| compound | space group | method | result |
|---|---|---|---|
| SnBeRb2Te4 | Fddd | r²SCAN+rVV10 | mean Bader charge (Rb) 0.82 e; mean Bader charge (Be) 1.53 e; mean Bader charge (Sn) 0.76 e; mean Bader charge (Te) -0.99 e |
| Cu2MnSrBaAs2O2 | I4mm | DFT-r2SCAN | magnetic moment 0.44 μB per atom |
| NaSi3As3 | Pbam | DFT-r2SCAN | mean Bader charge (Na) 0.86 e; mean Bader charge (Si) 0.79 e; mean Bader charge (As) -1.07 e |
| NbTlCs2S4 | C2/m | DFT-HSE06 | calculated least direct gap 3.19 eV; calculated band gap with spin-orbit coupling 3.06 eV; calculated least direct gap with spin-orbit coupling 3.16 eV |
| Cr3Hf2Si | R-3m | DFT-r2SCAN | states at the Fermi level per eV per atom of its element (Hf 5d) 0.87; states at the Fermi level per eV per atom of its element (Cr 3d) 0.83; states at the Fermi level per eV per atom of its element (Si 3p) 0.13 |
| Heusler InAg2Sm | - | DFT-r2SCAN | formation energy -0.43 eV per atom |
| SnLa4Te3 | I4/mmm | DFT-HSE06 | calculated band gap with spin-orbit coupling 0.00 eV |
| Y7PBr12 | R-3 | r²SCAN+rVV10 | mean Bader charge (Y) 1.73 e; mean Bader charge (P) -2.73 e; mean Bader charge (Br) -0.78 e |
| NiLaBC | P4/nmm | DFT-r2SCAN | calculated band gap 0.00 eV |
| PtNdSb | P6_3mc | DFT-r2SCAN | elastic constant (C11) 185 GPa; elastic constant (C12) 115 GPa; elastic constant (C13) 62.8 GPa; elastic constant (C33) 96.4 GPa; elastic constant (C44) 44.5 GPa |
| PbMgC2O6 | R-3 | DFT-HSE06 | calculated least direct gap 5.95 eV; calculated band gap with spin-orbit coupling 5.19 eV; calculated least direct gap with spin-orbit coupling 5.31 eV |
| Cr2Te2BrCl | Pmm2 | r²SCAN+rVV10 | plasma frequency 1.54 eV; rms Fermi velocity 3.20 ×10⁵ m/s; resistivity times mean free path 80.6 ×10⁻¹⁶ Ω m²; lowest plasma frequency 0.31 eV; highest plasma frequency 2.02 eV; resistivity times mean free path along best axis 37.3 ×10⁻¹⁶ Ω m² |